DFT results

According to r²SCAN, a (001)-oriented surface of TaNb$_2$CN$_2$ [Immm, orthorhombic] (14.0 Å thin film) has a work function Φ of 3.25 eV.
According to GGA-PBE, a (11$\bar{2}$0)-oriented surface of SrMg$_2$N$_2$ [P$\bar{3}$m1, trigonal] (5.5 Å thin film) has an electron affinity χ of 3.18 eV.
At the GGA-PBEsol level, Ta$_3$Mo$_3$N$_4$ [P4mm, tetragonal] shows a D(E) averaged from about 0.2 eV below to about 0.2 eV above E$_F$ of 0.331 states/eV per atom.
According to optB88-vdW, the point defect Sb$_{Te}$ (next to 3 Pt) in HfPtSe$_2$Te$_2$ [P3m1, trigonal] (site fraction 1/8) (remark: doubtful: it includes the strain energy of another functional's geometry) has an energy of substitution of 0.55 eV.